With r2SCAN+U, we obtain for the barium chromium technetium oxide Ba2CrTcO6 in #186 a magnetic moment of 0.10 μB/atom.
Calculations on Mg2SnP2Te in #1 with r2SCANh yield a magnetic moment of 0.00 μB/atom.
Calculations on the sodium silver bismuth oxide Na2AgBiO4 in #10 with r²SCAN yield a magnetic moment of 0.00 μB/atom.
Calculations on the calcium gallium arsenide Ca3Ga2As4 in #15 with r²SCAN yield a magnetic moment of 0.00 μB/atom.
Calculations on the thorium osmium aluminum phosphide ThOsAl2P in #107 with r²SCAN yield a magnetic moment of 0.00 μB/atom.
Calculations on cubic perovskite cesium calcium fluoride in #221 with PBE yield a magnetic moment of 0.00 μB/atom.
Calculations on Sc5Hf5Co2Ni7 in P1 with r²SCAN yield a magnetic moment of 0.07 μB/atom.
Calculations on the calcium chromium oxide Ca3Cr2O5 in #71 with r²SCAN yield a magnetic moment of 0.00 μB/atom.
With r2SCAN+U, we obtain for CoO (cobalt monoxide) in #1 a magnetic moment of 0.00 μB/atom.
With r2SCAN+D4, we obtain for HgTaI2Br5 in #1 a magnetic moment of 0.00 μB/atom.
Calculations on the thallium indium sulfide Tl3InS4 in #164 with r2SCAN+rVV10 yield a magnetic moment of 0.00 μB/atom.
Calculations on the potassium thallium aluminum fluoride K2Tl2Al3F13 in #11 with r2SCAN+rVV10 yield a magnetic moment of 0.00 μB/atom.
Calculations on the vanadium rhodium arsenide VRhAs in #62 with r²SCAN yield a magnetic moment of 0.00 μB/atom.
Calculations on Li3Rh4B4 in P-1 with r²SCAN yield a magnetic moment of 0.00 μB/atom.
Calculations on K2NiF4-type calcium orthogermanate in #139 with r2SCAN+rVV10 yield a magnetic moment of 0.00 μB/atom.
Calculations on CsRh2As2 in I4/mmm with r2SCAN+rVV10 yield a magnetic moment of 0.00 μB/atom.
With PBE, we obtain for the Cs-Pt-Ga compound CsPt2Ga in #122 a magnetic moment of 0.00 μB/atom.
Calculations on the Sc-Pt-In compound ScPt2In in #166 with r²SCAN yield a magnetic moment of 0.00 μB/atom.
Calculations on Li2Mn3O2F4 in #115 with r2SCAN+U (remark: the magnetic order is undecided) yield a magnetic moment of 0.45 μB/atom.
With r2SCAN+D4, we obtain for CH5PO in P21/m a magnetic moment of 0.00 μB/atom.
Calculations on Li7MgMoO6F3 in #149 with r²SCAN yield a magnetic moment of 0.00 μB/atom.
With r2SCAN+rVV10, we obtain for RuP4 (ruthenium tetraphosphide) in #92 a magnetic moment of 0.00 μB/atom.
With r2SCAN+U, we obtain for the silver vanadium fluoride AgVF6 in #149 a magnetic moment of 0.00 μB/atom.
Calculations on AlBAs2 in I-42d with r²SCAN yield a magnetic moment of 0.00 μB/atom.